SnZn4SiO8 [F-43m, No. 216]; r2SCAN+D3(BJ)-ATM; calculated bandgap energy 2.1 eV